According to r²SCAN+rVV10, RbGe3As3 (space group Pnma) has a first-neighbor distance r(Ge–As) of 2.42 Å and a first-neighbor distance r(Rb–As) of 3.42 Å. According to r2SCAN, Gd2RhAu (space group Amm2) has a first-neighbor distance r(Gd–Rh) of 2.81 Å and a first-neighbor distance r(Rh–Au) of 2.90 Å. At the r2SCAN level, CaMo2B6 (space group Immm) shows a nearest-neighbour spacing d(B–B) of 1.75 Å, a first-neighbor distance r(Mo–B) of 2.23 Å and a first-neighbor distance r(Ca–B) of 2.88 Å. At the r²SCAN+rVV10 level, Rb2TlAgBr6 (space group P21/c) shows a first-neighbor distance r(Ag–Br) of 2.74 Å, a first-neighbor distance r(Tl–Br) of 2.77 Å and a first-neighbor distance r(Rb–Br) of 3.43 Å. According to r2SCAN, ScZrPd (space group P4mm) has a first-neighbor distance r(Sc–Pd) of 2.84 Å, a first-neighbor distance r(Zr–Pd) of 2.92 Å and a nearest-neighbour spacing d(Zr–Zr) of 3.14 Å. According to r²SCAN+U, BaInMoF6 (space group P-3) has a first-neighbor distance r(Mo–F) of 2.07 Å, a first-neighbor distance r(In–F) of 2.62 Å and a first-neighbor distance r(Ba–F) of 2.69 Å. According to r2SCAN, ScGe2TaO8 (space group I-4m2) has a first-neighbor distance r(Ge–O) of 1.74 Å, a first-neighbor distance r(Ta–O) of 2.03 Å and a first-neighbor distance r(Sc–O) of 2.10 Å. According to r²SCAN+rVV10, C13H9BF2N2O (space group Cc) has a first-neighbor distance r(C–H) of 1.08 Å, a first-neighbor distance r(C–N) of 1.34 Å, a nearest-neighbour spacing d(C–C) of 1.35 Å, a first-neighbor distance r(C–O) of 1.35 Å and a first-neighbor distance r(B–F) of 1.39 Å.